Calculated properties

Mg<sub>2</sub>GaVP<sub>4</sub> (I-4, tetragonal), under biaxial strain of +1% in the (100) plane by r2SCAN+D3(BJ)-ATM => energy difference ΔE with respect to the unstrained lattice 0.996 meV per atom, mean biaxial stress (tension positive) 0.735 GPa
CdHgSeTe (P3m1), +4.5% shear strain between [0001] and [11-20] by Stillinger-Weber (force field) => energy difference ΔE with respect to the unstrained lattice 3.461 meV per atom, τ<sub>shear</sub> 0.792 GPa
lithium hexafluoromanganate(IV) (P4<sub>2</sub>/mnm, tetragonal), under biaxial strain of -2.4% in the (001) plane by MACE-MPA-0 (machine-learned potential) => energy difference ΔE with respect to the unstrained lattice 4.456 meV per atom, mean biaxial stress (tension positive) -2.903 GPa
ordered W<sub>0.5</sub>Mo<sub>0.5</sub>O<sub>3</sub>, freestanding sheet, uniaxial strain of +2.4% parallel to the shortest primitive vector, no Poisson relaxation by MACE-MPA-0 (machine-learned potential) => energy difference ΔE with respect to the unstrained lattice 5.354 meV per atom, uniaxial membrane stress (negative in compression) 3.934 N/m
HfTiS4, sheet, +1% biaxial strain in its plane by GGA-PBE => energy difference ΔE with respect to the unstrained lattice 1.676 meV per atom, mean normal membrane stress (tension positive) 0.914 N/m
Co5AgCu2 (Pm), +0.8% biaxial strain in the (100) plane by MACE-MPA-0 (machine-learned potential) => energy difference ΔE with respect to the unstrained lattice 1.198 meV per atom, mean biaxial stress (tension positive) 1.957 GPa
Ba<sub>2</sub>ZrTiO<sub>6</sub> (P4/mmm, tetragonal), under biaxial strain of -1.5% in the (110) plane by SevenNet-0+D3(BJ) (machine-learned potential) => energy difference ΔE with respect to the unstrained lattice 6.837 meV per atom, mean biaxial stress (tension positive) -5.354 GPa
Zr3NbC4 (R-3m), +1% biaxial strain in the (0001) plane, other dimensions held by PET-OMAD-S (machine-learned potential) => energy difference ΔE with respect to the unstrained lattice 4.045 meV per atom, mean biaxial stress (tension positive) 5.205 GPa
iridium dioxide (Pa-3, cubic), under biaxial strain of -1% in the (111) plane by PET-OMat-S (machine-learned potential) => energy difference ΔE with respect to the unstrained lattice 3.427 meV per atom, mean biaxial stress (tension positive) -5.557 GPa
ZnGeTi2O6 (R3), -2% biaxial strain in the (0001) plane by PET-MAD-S 1.6 (machine-learned potential) => energy difference ΔE with respect to the unstrained lattice 6.643 meV per atom, mean biaxial stress (tension positive) -5.002 GPa
EuCo<sub>2</sub>Al<sub>9</sub> (P6/mmm, hexagonal), +4.5% [1-100] uniaxial strain, lateral dimensions fixed by MACE-MPA-0 (machine-learned potential) => energy difference ΔE with respect to the unstrained lattice 13.96 meV per atom, applied uniaxial stress (σ > 0 for tension) 5.500 GPa
LiCo2O4 (P2/m), +1.5% uniaxial strain along [010], other dimensions held by SevenNet-0 (machine-learned potential) => energy difference ΔE with respect to the unstrained lattice 1.023 meV per atom, applied uniaxial stress (σ > 0 for tension) 2.250 GPa